DFT results

r2SCAN gives RhSbO₄ (space group Cmmm) a net magnetization of 0.00 μB/atom. r2SCAN gives majindeite (Mg₂Mo₃O₈) a net magnetization of 0.00 μB/atom.